K1 O6 Y1 Zr2 (P4/mmm) | SCAN (remark: doubtful) | hole effective mass (harmonic mean over directions) 1.347 m₀
Au2 Bi1 O4 Sc1 (P-3m1), on the lattice of Au2BiGaO4 | DFT (r2SCAN) | hole effective mass (harmonic mean over directions) 0.429 m₀
cubic SrTiO3 (Pm-3m) | RPBE (remark: doubtful) | hole effective mass (harmonic mean over directions) 1.181 m₀
Mg5CdO6 (Cm), on the lattice of Mg5ZnO6 | DFT (PBEsol) | hole effective mass (harmonic mean over directions) 2.778 m₀
PbSiF6 (R-3), -1% biaxial strain in the (10-10) plane | DFT (PBEsol) (remark: doubtful) | hole effective mass (harmonic mean over directions) 4.149 m₀
wurtzite MgTe, +3% biaxial strain in the (10-10) plane | r2SCAN+SOC | hole effective mass (harmonic mean over directions) 0.461 m₀
ordered AlAs0.75Sb0.25 (R3m), at 4 GPa | DFT (r2SCAN) | hole effective mass (harmonic mean over directions) 0.285 m₀
Ag2 Nb1 O6 Ta1 (R-3) | DFT (PBE) | hole effective mass (harmonic mean over directions) 1.917 m₀
Bi1 O6 Sr2 Ta1 (Pmm2) | TPSS (remark: doubtful) | hole effective mass (harmonic mean over directions) 1.131 m₀
tetragonal SrBi2Ta2O9 | AM05 | hole effective mass (harmonic mean over directions) 1.553 m₀
Ge5SiN8 (R-3m) | PBEsol+D3 | hole effective mass (harmonic mean over directions) 0.740 m₀
O5 Sn1 W1 (I4mm), on the lattice of TiWO5 | DFT (r2SCAN) (remark: doubtful) | hole effective mass (harmonic mean over directions) 1.401 m₀